DFT results

compound, symmetry, functional, computed smallest valence-to-conduction band separation at the same k-point [eV]
LiCu2NbS4, I-4, HSE06, 2.09